Calculated properties

Task: estimate the r2SCAN result for orthorhombic Fr₂Rh₃O₄ [#69].
Answer: interband ε2 at 3 eV 0.53 and interband ε2 at 5 eV 1.9

Task: estimate the r2SCAN+rVV10 result for triclinic Ag₂Te₂Se₃ [#2].
Answer: interband ε2 at 0.5 eV 34, interband ε2 at 0.75 eV 31, interband ε2 at 1 eV 35, interband ε2 at 1.25 eV 33, interband ε2 at 1.5 eV 35 and interband ε2 at 2 eV 25

Q: What does r2SCAN give for monoclinic Sr₃Ac₂N₄ [#12]?
A: The interband ε2 at 0.5 eV is 6.9, the interband ε2 at 0.75 eV is 6.1, the interband ε2 at 1 eV is 6.4, the interband ε2 at 1.25 eV is 5.2, the interband ε2 at 1.5 eV is 4.2 and the interband ε2 at 2 eV is 4.6.

Q: What does r2SCAN give for monoclinic Ti₂Pd₂Pt₅ [#12]?
A: The interband ε2 at 3 eV is 25 and the interband ε2 at 5 eV is 6.9.

Task: estimate the r2SCAN result for tetragonal SrMg₂CoGa [#123].
Answer: interband ε2 at 0.5 eV 18, interband ε2 at 0.75 eV 11, interband ε2 at 1 eV 19, interband ε2 at 1.25 eV 20, interband ε2 at 1.5 eV 20 and interband ε2 at 2 eV 19

Task: estimate the r2SCAN result for monoclinic PdAu₈In₂ [#12].
Answer: interband ε2 at 3 eV 8.3 and interband ε2 at 5 eV 5.0

Task: estimate the r2SCAN result for monoclinic Ir₂Ga [#10].
Answer: interband ε2 at 3 eV 16 and interband ε2 at 5 eV 9.1

Task: estimate the r2SCAN result for monoclinic PdInSn₃ [#12].
Answer: interband ε2 at 0.5 eV 117, interband ε2 at 0.75 eV 92, interband ε2 at 1 eV 77, interband ε2 at 1.25 eV 61, interband ε2 at 1.5 eV 50 and interband ε2 at 2 eV 30